{"formula": "Bi₂SnGa₂", "sg": "#127", "xc": "r²SCAN+rVV10", "atomic volume [Å^3/atom]": 26.7}
{"formula": "W₂AmCsO₈", "sg": "#15", "xc": "DFT-r2SCAN", "EFG tensor eigenvalue Vzz for Cs [×10²¹ V/m²]": 4.39, "electric field gradient asymmetry η at the cesium nucleus": 0.56, "absolute value of eQV_zz/h at the cesium nucleus [MHz]": 0.364, "highest nuclear quadrupole resonance frequency of cesium [MHz]": 0.076, "EFG tensor eigenvalue Vzz for W [×10²¹ V/m²]": 30.6, "electric field gradient asymmetry η at the tungsten nucleus": 0.64}
{"formula": "IrMnSrAs₂", "sg": "#119", "xc": "r²SCAN + SOC", "magnetocrystalline anisotropy energy per unit volume [MJ/m³]": 5.01, "magnetocrystalline anisotropy (MCA) [meV per magnetic atom]": 3.2}
{"formula": "RuPr₃O₇", "sg": "#38", "xc": "DFT-r2SCAN", "elastic stiffness constant C44 [GPa]": 71.7, "elastic stiffness constant C55 [GPa]": 53.4, "elastic stiffness constant C66 [GPa]": 86.7}